r²SCAN gives an O atom (bonded to 2 In and 1 Ga; 2.95 Å from the defect) at an O vacancy holding two H (charge 0; as two H on metals; the missing O was bonded to 2 In and 2 Zn; nearest metals Zn at 1.8 Å, Zn at 2.0 Å, In at 2.2 Å, Ga at 3.4 Å and Ga at 3.5 Å) in InGaZnO4 quenched into the amorphous state at 270 K ps⁻¹ (remark: such values missed their lab check; a learned potential made the glass; includes a lasting rearrangement of the glass) a ¹⁷O QCC (C_Q) of 4.72 MHz and an electric field gradient asymmetry parameter of 0.26.